Calculated properties

According to DFT (r2SCAN), monoclinic Li2NpSnSe4 (P2/m) has a magnetic moment of 0.00 μB per atom.